With DFT-HSE06, we obtain for LiMo2O4 (space group Imm2) a magnetization M of 0.14 μB/atom.
Calculations on Ti₂ScN₃ (space group P3̄m1, no. 164) with DFT-r2SCAN yield a magnetization M of 0.00 μB/atom.
Calculations on Ti2Ta2NbC5 (space group R3m) with DFT-r2SCAN yield a volumetric mass density of 9.41 g/cm3, an atomization energy per atom of 7.79 eV/atom and a DOS at the Fermi level of 0.29 per eV per atom.
Calculations on Mn₅Li₈O₁₀ (space group P1, no. 1) with r²SCAN+U yield a formation energy per atom of -2.02 eV/atom.
As measured, SbSeBr (Pnma) has a band gap of 1.84 eV (SbSI type). With DFT-HSE06, we obtain for SbSeBr (space group Pnma, no. 62) a calculated electronic band gap of 1.89 eV.
With DFT-r2SCAN, we obtain for NbAs (space group I4₁md, no. 109) a magnetization M of 0.00 μB/atom.
Calculations on olivine CaLiAsO₄ with DFT-r2SCAN yield a bulk elastic modulus of 67 GPa.
With DFT-HSE06, we obtain for Li₂N₈H₂₄Te₂ (space group P1̄, no. 2) a calculated electronic band gap of 2.39 eV.